Simulation summary

DFT (r2SCAN) predicts that cubic Ba₂AlNpS₆ [Fm3̄m] has an imaginary part of the interband dielectric function at 0.5 eV of 20, an imaginary part of the interband dielectric function at 0.75 eV of 3.7, an imaginary part of the interband dielectric function at 1 eV of 2.2, an imaginary part of the interband dielectric function at 1.25 eV of 4.2, an imaginary part of the interband dielectric function at 1.5 eV of 2.7 and an imaginary part of the interband dielectric function at 2 eV of 3.1.
DFT (r2SCAN) gives rhombohedral Ca₃Pt₇Au₂ [R3̄m] an imaginary part of the interband dielectric function at 3 eV of 11 and an imaginary part of the interband dielectric function at 5 eV of 5.6.